1. K2NiF4-type Sr2RuO4: vdW-DF3-opt2 formation energy per atom -2.34 eV atom⁻¹
2. Ti2AlN [P63/mmc]: BLYP formation energy per atom -1.12 eV atom⁻¹
3. TaCl4 [C2/m, no. 12]: vdW-DF3-opt2 formation energy per atom -1.52 eV atom⁻¹ [experiment: formation enthalpy = -705 kJ/mol (monoclinic, 298 K)]
4. Ce7Ni3 [P63mc]: vdW-DF3-opt2 formation energy per atom -0.15 eV atom⁻¹
5. C15 LuFe2 [Fd-3m]: DFT (r2SCAN) formation energy per atom -0.04 eV atom⁻¹
6. LaSbS2Br2 [P21/c, no. 14]: vdW-DF-cx formation energy per atom -1.37 eV atom⁻¹
7. anglesite (PbSO4) [Pnma]: HSEsol formation energy per atom -1.56 eV atom⁻¹ [experiment: formation enthalpy = -919.94 kJ/mol, or -1.5891 eV/atom (anglesite, 298 K)]
8. tetragonal TlS [I4/mcm]: BEEF-vdW formation energy per atom -0.23 eV atom⁻¹ [experiment: formation enthalpy = -52.72 kJ/mol (298 K)]
9. Pb2V2O5(SeO3)2 [P-1, no. 2]: SCAN formation energy per atom -1.70 eV atom⁻¹
10. AlVTe2O8 [P21/c, no. 14]: hybrid DFT (HSE06) formation energy per atom -1.83 eV atom⁻¹
11. alpha-WB: revTPSS formation energy per atom -0.45 eV atom⁻¹ [experiment: formation enthalpy = -66.1 kJ/mol, or -0.343 eV/atom (tetragonal, 298 K)]
12. alpha-Al2O3: SCAN formation energy per atom -3.37 eV atom⁻¹ [experiment: formation enthalpy = -1675.7 kJ/mol (α)]